Crystal; Symmetry; Case; Theory; Remark; Result
La-substituted wurtzite GaN (8.33% cation-site substitution); -; film orientation (0001), 0% biaxial strain, single quasi-random Ga44La4N48 supercell, mono-domain; r²SCAN; not checked against measurements; "piezoelectric stress coefficient e33 0.86 C/m2; piezoelectric stress coefficient e31 -0.45 C/m2; piezoelectric stress coefficient e15 -0.35 C/m2; effective piezoelectric stress coefficient e31,f of a clamped film -0.71 C/m2"
the gas-phase dissociation C2H → C2 + H; -; parent molecule: ethynyl radical; CCSD(T)//ωB97X-D3(BJ); not checked against measurements; 0 K bond dissociation energy 4.87 eV
a-InGaZnO4 model prepared by cooling at 3 K/ps; -; "Ga atom (bonded to 4 O; 3.10 Å from the defect) at an O vacancy (charge +2; the missing O was bonded to 1 In, 1 Ga and 2 Zn; nearest metals Zn at 2.1 Å, Zn at 2.3 Å, In at 2.5 Å, Zn at 3.0 Å and Ga at 3.1 Å)"; r²SCAN; "not checked against measurements; a learned potential made the glass; includes a lasting rearrangement of the glass; without the cell's charged background, about 0.2 eV higher per unit of positive charge; with the core hole its sign may differ"; "initial-state ΔBE(Ga 1s) vs. the Ga mean in the defect-free film 0.01 eV; initial-state Ga 1s core-level shift (CLS) from the same atom's binding energy in the pristine structure -0.16 eV"
monoclinic ZrO2; P21/c, monoclinic; Zr(i) defect, charge -1, spin 1/2, about C1 symmetry, nucleus: O with 4 Zr at 2.10 to 2.30 Å, 2.21 Å from the atom with the most spin; r²SCAN on HSE06 geometries; in a test radical the isotropic part was over 25% off the all-electron value; "¹⁷O isotropic hyperfine coupling constant -14.9 MHz; oxygen-17 anisotropic hyperfine constant b, defined by A∥ = a + 2b -3.92 MHz"
amorphous Al2O3/amorphous SiO2 heterostructure; -; "Al atom (bonded to 4 O at 1.69 to 1.81 Å; 0.2 Å into the amorphous Al2O3 from the interface) in a stack"; r²SCAN ΔSCF on HSE06 geometries; "atoms' shifts narrowly missed their lab check; one small model of the interface; the frozen core made Al's shifts 12% off in test molecules"; Al 2p binding energy shift relative to the average inside the amorphous Al2O3 0.23 eV
amorphous SiO2 with 4.1 OH per 100 Å² of surface; -; "Hf(NO3)4 adsorbed on a full inhibitor layer of (dimethylamino)trimethylsilane (bound by SiMe3(NMe2) + H* → SiC3H9* + C2H7N; 2.8 per nm²), less one molecule per cell,, simulation cell cross-section 1.45 nm²"; transition-state theory on r²SCAN+rVV10; "not checked against measurements; one patch of a glass that a learned potential made; the slab has a lower form; with estimated vibrations"; "Arrhenius desorption activation energy of the intact molecule at 250 °C 1.01 eV; log10 of the prefactor of molecular desorption in s⁻¹ at 250 °C 20.1; log10 of the first-order rate constant for molecular desorption in s⁻¹ at 150 °C 8.1; log10 of the first-order rate constant for molecular desorption in s⁻¹ at 250 °C 10.4; log10 of the first-order rate constant for molecular desorption in s⁻¹ at 350 °C 12.0"
intermetallic NiAl; Pm-3m, cubic; under uniaxial compression along [100], all other stress components relaxed; r²SCAN; past the first instability in r2SCAN; "smallest eigenvalue ρv² of the acoustic tensor under 12% compressive strain 4.7 GPa; smallest eigenvalue ρv² of the acoustic tensor under 20% compressive strain -24.4 GPa; smallest eigenvalue ρv² of the acoustic tensor under 30% compressive strain -137.7 GPa"
bare Mo(110) surface; -; C atom (bonded to 2 H and 2 C, and to Mo of the surface) of intact adsorbed butanal, 0.89 nm⁻² coverage; r²SCAN ΔSCF on r²SCAN+rVV10 geometries; its lab check passed, but had no case like this; BE(C 1s) relative to the Fermi edge with single-line experimental calibration 285.09 eV
Cu2O(100) slab with 5.6 bridge-bonded OH per nm² (native Cu oxide model); -; reaction O-H* + MoOF4 → O-MoOF3* + HF, simulation cell cross-section 1.43 nm²; HSE06-D3(BJ)//r²SCAN+rVV10; "r2SCAN+rVV10 missed its lab check on barriers; a lower path may exist; an electron probably moves on adsorption; its electronic state is in doubt"; ΔE‡ (from the adsorbed state) 0.64 eV
180° DW on (11-20) in wurtzite-type Al0.750Sc0.250N; -; (11-20) armchair IDB, one 240-site random-alloy cell; r²SCAN+rVV10; -; "lav(Al), domain interior 1.907 Å; lav(Sc), domain interior 2.062 Å; ⟨d(Al)⟩ at the DW 1.903 Å; ⟨d(Sc)⟩ at the DW 2.058 Å"
reaction Rh(hfac)(CO)2(g) + 7/2 N2O(g) → Rh(s) + 5/2 CF2O(g) + 1/2 CO2(g) + 4 CO(g) + 7/2 N2(g) + HF(g); -; hfac: hexafluoroacetylacetonate; optB88-vdW//rev-vdW-DF2; this method missed its lab check, putting depositions too far uphill; "reaction energy (electronic) -5.03 eV; reaction free energy at 200 °C with each gas at 1 bar -10.83 eV; reaction free energy at 300 °C with each gas at 1 bar -11.92 eV; reaction free energy at 400 °C with each gas at 1 bar -13.02 eV"
layered hexagonal AlN doped with 41.7 cat% Er, held flat; -; fully relaxed, single Al28Er20N48 SQS; HSE06 on r²SCAN+rVV10 geometries; "not checked against measurements; 4f levels left out"; "VBO vs. wurtzite phase, anion-site alignment 0.92 eV; conduction-band offset relative to the wurtzite phase, aligned at the anions -0.44 eV"
process MoH2Cl2(g) + e⁻ → MoHCl2(g) + H⁺(g) + 2e⁻; -; -; r²SCAN-D4//ωB97X-D3(BJ); not checked against measurements; thermochemical reaction threshold ΔE(0 K) 16.17 eV
gaseous Sb4; -; name: tetraantimony; B2GP-PLYP-D3(BJ)//ωB97X-D3(BJ); "not checked against measurements; spin-contaminated"; VDE (anion) 1.46 eV
otherwise clean AlN(10-10); -; "reaction NH2* → NH* + H* (decomposition of an adsorbed fragment; the group's H moves to a surface N atom that is three or more bonds from its site, and its N atom bonds to a surface Al atom that is two bonds from its site) at two bonded surface atoms (Al-NH2 and N-H), 1.23 nm² cell"; HSE06-D3(BJ)//r²SCAN+rVV10; "not checked against measurements; the initial surface has a lower form"; energy change of the reaction 0.50 eV
single V atom on freestanding pristine monolayer HfSe2 in the 1T phase; -; at its adsorption site; r²SCAN+rVV10; this method missed its lab check; absolute out-of-plane displacement from the sheet mid-plane 2.34 Å